PET-MAD-S 1.6 (machine-learned potential) predicts that rhombohedral Y4C2Te [No. 166] has a lowest ω_opt(Γ) (< 0 if imaginary) of 56.27 1/cm.
r²SCAN+SOC gives the (0001) surface of WCuAl [P3112] (4.2 Å film) (remark: doubtful: it includes the strain energy of another functional's geometry) a surface energy γ of 1.79 J/m2.
r2SCAN predicts that La2PdCuGe2 [P-6m2] has a unit cell dimension a of 4.313 Å, a unit cell dimension c of 8.451 Å, a crystal density of 7.234 g/cc, a mean nearest-neighbor separation of 2.747 Å and a shortest interatomic distance of 2.490 Å.
HSE06 gives an In-for-Mg substitution in tetragonal Ba2SrMg [No. 123] (on 1 of 8 sublattice sites) a density of states within about 0.4 eV of the Fermi energy of 1.000 states/eV per atom.
r2SCAN predicts that the (101) face of tetragonal Ti4Mo [No. 87] (8.7 Å slab) has a density of states within about 0.2 eV of the Fermi energy of 1.250 states/eV per atom.
PBEsol+DMFT predicts that a Ti-for-Cr substitution in hexagonal TaCrB4 [No. 191] (on 1 of 4 sublattice sites) has a highest long-lived on-site d-electron moment in the paramagnetic (PM) phase of 0.956 μB and a largest unscreened (instantaneous) d-shell local moment of 2.118 μB.
PBEsol predicts that a Cu-for-Zn substitution in orthorhombic Zn2AlNO2 [No. 36] (on 1 of 12 sublattice sites) has an energy of substitution of 2.45 eV.
PBEsol gives a neutral Sn interstitial in trigonal Ti6Sn2O [No. 164] (27-atom supercell, elemental reference states) an energy of formation of 4.37 eV.
N12-SX predicts that a sheet of TeO3 [C2/m] (2 layers) has an average electron effective mass of 0.45 m₀.
HSE06 gives a neutral O vacancy in cubic BaLaAl2O6 [No. 225] (40-atom host supercell) a density of states within about 0.4 eV of the Fermi energy of 0.417 states/eV per atom.
r2SCAN predicts that the (100) face of tetragonal TiPt8 [No. 139] (16.6 Å slab) has a surface energy γ of 2.30 J/m2.
HSE06 predicts that the (100) face of tetragonal TlHF2 [No. 140] (5.9 Å slab) has an EA of 2.86 eV.